With HISS, we obtain for Pb$_{3}$HgSSe$_{3}$ (Cm, no. 8) a theoretical band gap of 1.22 eV. With OFR2, we obtain for HfPo (Fm$\bar{3}$m, no. 225) a theoretical band gap of 0.00 eV. Calculations on ZrIn$_{6}$ (Fm$\bar{3}$m, no. 225) with OFR2 yield a density of states within about 0.2 eV of the Fermi level of 0.517 states/eV per atom. Calculations on Ta$_{8}$Co (I4/mmm, no. 139) (-1% biaxial strain in the (001) plane) with SevenNet-l3i5 (machine-learned potential) yield a volume of 17.3 Å³/atom. Calculations on ordered Cd$_{0.25}$Hg$_{0.75}$Te (R3m, no. 160) with r²SCAN yield a lattice constant a of 4.652 Å, a lattice constant c of 45.48 Å, a density of 7.158 g/cm³ and a mean distance to the nearest neighbour of 2.844 Å. Calculations on La2CrCo3P4 (P-4m2) with r²SCAN (remark: doubtful) yield a volume of 15.7 Å³/atom. Calculations on NiCuAl$_{3}$ (Imm2, no. 44) with PET-OMat-S (machine-learned potential) (remark: doubtful: it relaxed to a cell whose proportions differ from the given one's by over 8%) yield a shear modulus (Hill average) of 40.03 GPa, a Young's modulus (Hill average) of 108.2 GPa, a Poisson's ratio (Hill average) of 0.351, a longitudinal speed of sound in a polycrystal of 5.880 km/s, a transverse speed of sound in a polycrystal of 2.816 km/s and an elastic Debye temperature of 397.2 K. Calculations on Bi$_{2}$Te$_{3}$ (P2$_{1}$/m, no. 11) with r2SCAN+D4 yield a hole mass (harmonic mean over directions) of 0.420 m_e and a median energy of the optical transitions of 2.383 eV. Measurements on Bi2Te3 (R-3m) find a hole mass of 0.21 m_e (300 K).